DFT results

r²SCAN predicts that Co2AlGe2 (space group P-3m1) has an electrical resistivity at 300 K of 13.9 uOhm cm. MS-B86bl gives Al5NbTi2 (space group Pmmm, #47) a formation energy per atom of -0.40 eV atom⁻¹. HSE gives ordered In0.5Ga0.5P (space group R-3m, #166) an average volume per atom of 23.2 Å3/atom. HSE gives BaZrP2O8 (space group P-3m1) (remark: doubtful: two programs disagree under PBEsol) a calculated bandgap of 5.77 eV. r²SCAN gives ScW (space group P4/nmm) (on the lattice of TiW) (remark: without LO-TO splitting) a highest optical phonon frequency at Γ of 312 cm^-1. PBEsol0 predicts that ZnMg3Se2Te2 (space group R3m, #160) has a calculated bandgap of 2.84 eV. EAM (force field) gives Fe2Pt5Ni (space group I4/mmm, #139) ((001) plane strained biaxially by -2.4%) (remark: without LO-TO splitting) a highest optical phonon frequency at Γ of 222 cm^-1. MACE-MPA-0 (machine-learned potential) predicts that Ag4Se3 (space group I41/amd, #141) has a formation energy per atom of -0.01 eV atom⁻¹. HSE predicts that Cd3Mg2S3Se2 (space group R3m, #160) ((0001) plane strained biaxially by -1.5%) has a calculated bandgap of 1.86 eV. PET-MAD-S 1.6 (machine-learned potential) gives AlGaNa2O4 (space group I-4, #82) a C44 of 62.49 GPa, a ν_H of 0.302, a longitudinal wave speed c_L in a polycrystal of 6.094 km s⁻¹, a transverse acoustic velocity v_T in polycrystalline form of 3.247 km s⁻¹ and a Debye temperature derived from elastic moduli of 465.6 K. GGA-PBEsol predicts that Zn3Cd4S6Se (space group R3m, #160) (under biaxial strain of +1% in the (0001) plane, other dimensions fixed) (remark: without LO-TO splitting) has a highest optical phonon frequency at Γ of 323 cm^-1. optB86b-vdW gives RhPt3Ca2 (space group R-3m, #166) a formation energy per atom of -0.86 eV atom⁻¹. PBEsol+SOC predicts that AlPtSi (space group F-43m, #216) has an electronic DOS in a window of about ±0.2 eV centered on the Fermi energy of 0.314 states/eV per atom and a ⟨v_F⟩ of 8.987 10⁵ m/s. r²SCAN gives CuAgPS4 (space group I-4, #82) an a-axis length of 5.929 angstrom, a cell parameter along the c axis of 8.612 angstrom, a calculated density of 3.627 g/cm^3, an avg. NN distance r_NN of 2.149 angstrom, a minimum first-shell coordination distance d_min of Ag of 2.522 angstrom and a maximum first-shell bond length around silver of 2.522 angstrom. PET-OMAD-S+D3(BJ) (machine-learned potential) predicts that Na2KCsTe2 (space group P4mm, #99) has an average volume per atom of 34.3 Å3/atom. r²SCAN gives MoInO4F (space group C2/m, #12) (-1.5% strain applied along the [001] axis) a frequency of the lowest Γ-point optical mode (negative values denote imaginary frequencies) of 16.58 cm^-1, an average ε_∞ of 2.932 and a directionally averaged long-wavelength refractive index of 1.712.